Computed values

Crystal & Space group & System & Theory & Result \\
\hline
zero-dimensional perovskite tetracesium lead hexabromide & - & substitutional Bi on the Pb site, 1 in 4 & PET-OMat-S (machine-learned potential) & substitution energy 1.35 eV \\
O9 Pb3 Ti2 Zr1 & Pm, no. 6 & substitutional N on the O site (site 8 of 9), 11.1% N & PBEsol & calculated maximum gap around the Fermi energy 1.775 eV; calculated HOMO-LUMO energy gap ΔE$_{HL}$ 0.000 eV \\
Al1 Ga3 La4 O12 & P-1, no. 2 & - & HSE06 & calculated VBM–CBM gap 5.78 eV \\
V2MoFe & Fm-3m & (110) surface, 8.3 Å film & r2SCAN & work function 4.75 eV \\